Computed values

dissociation of adsorbed O$_2$ into 2 adsorbed O on Ru(0001) precovered with 1.3 hexafluoroacetylacetonate per nm², 1.59 nm² cell, hfac: hexafluoroacetylacetonate / r2SCAN+rVV10//rev-vdW-DF2 (remark: the same calculation in rev-vdW-DF2 missed its lab check on clean surfaces' barriers; an adsorbed state may be short-lived; it may split as it lands; no saddle was found on the path) / energy of the proposed path's top above the adsorbed reactant 0.00 eV